Computed values

SnICl in Pnma
functional: r2SCAN+rVV10
formation energy per atom: -0.9 eV/atom

SnLa12Ge4S28 in P1
functional: r2SCAN meta-GGA
formation energy per atom: -1.9 eV/atom

Mn2OF3 in Pnma
functional: r2SCAN+U
formation energy per atom: -2.6 eV/atom

AgSbCl6 in P4_2/m
functional: r2SCAN+rVV10
formation energy per atom: -0.9 eV/atom